Computed values

## BaRaSr4S6 (space group C2/m)
PET-MAD-S 1.6 (machine-learned potential) results
formation energy: -2.45 eV per atom

## tetragonal mercury(II) telluride (space group P42/mnm, no. 136)
r2SCAN results
formation energy: -0.15 eV per atom
measured: HgTe (cubic, F-43m): formation enthalpy = -32.2 kJ/mol, or -0.167 eV/atom (298 K)

## tetragonal B7NP6 (space group I-4m2, no. 119)
PBEsol results
formation energy: -0.37 eV per atom

## cubic Zn5Sr (space group F-43m, no. 216)
PET-OMAD-S (machine-learned potential) results
formation energy: -0.05 eV per atom

## Na7NbO6 (space group R3)
r²SCAN+D3(BJ)-ATM results
formation energy: -1.93 eV per atom

## orthorhombic CdZnSr2Ba2 (space group Amm2, no. 38)
PBEsol results
formation energy: -0.16 eV per atom

## Cd2Hg2ZnS5 (space group Imm2)
PBEsol results
formation energy: -0.49 eV per atom

## trigonal AlGa2PAs2 (space group P3m1, no. 156)
SevenNet-l3i5 (machine-learned potential) results
formation energy: -0.44 eV per atom

## rhombohedral CdLiP (space group R-3m, no. 166)
SCAN results
formation energy: -0.51 eV per atom

## tetragonal Cd4ScZr3 (space group I4mm, no. 107)
HSE06 results
formation energy: -0.18 eV per atom

## orthorhombic ZrHf3CN3 (space group Pmmm, no. 47)
PBEsol results
formation energy: -1.71 eV per atom

## Ga3Al2P2Sb3 (space group R3m)
HSE06 results
remark: doubtful: it includes the strain energy of another functional's geometry
formation energy: -0.34 eV per atom